Ni atom adsorbed on the surface of a freestanding 1T-SnSe2 monolayer; rev-vdW-DF2 (remark: not checked against measurements); formation energy when neutral (from fcc Ni): 0.08 eV
elemental silicon (Si), sulfur–vacancy pair (SSi–VSi), charge +1, spin 1/2, about Cs symmetry, nucleus: Si with 4 Si at 2.34 to 2.38 Å, 5.91 Å from the atom with the most spin, mean of 2 alike; r²SCAN on HSE06 geometries; net spin on the atom (in its Voronoi cell): 0.026 electrons
fcc Ir(111) / 1 atomic plane of hcp Ti(0001) / fcc Ir(111) junction, stack listed bottom to top, 16:13:16 surface unit cells, maximum strain 1.8%, twist between close-packed rows of successive crystals 14° then 14°, leads twinned; r²SCAN + Landauer transport (remark: this method missed its lab check on sharp joins of pure metals; an idealized interface; a layer is distorted or partly rebuilt); specific resistance: 0.989 fΩ m²; mean electron reflection probability: 65.2 %; Landauer conductance per area: 0.6598 ×10¹⁵ S/m²
amorphous In-Ga-Zn oxide (In:Ga:Zn = 2:1:1), O atom (neighbours Ga at 1.85 Å (which has 4 O), Zn at 1.90 Å (4 O), In at 2.22 Å (4 O), In at 2.32 Å (6 O); 3.49 Å from the defect) at an O vacancy holding one H (charge +1; as H on metal; the missing O was bonded to 1 In and 2 Ga; nearest metals In at 1.9 Å, Ga at 2.4 Å, Ga at 2.7 Å, Zn at 3.2 Å and Zn at 3.3 Å); r2SCAN (remark: not checked against measurements; a learned potential made the glass; without the cell's charged background, about 0.2 eV higher per unit of positive charge; with the core hole its sign may differ); initial-state O 1s binding-energy shift (relative to its element's mean in the defect-free film): -0.07 eV; initial-state O 1s binding-energy shift (relative to the same atom without the defect): -0.35 eV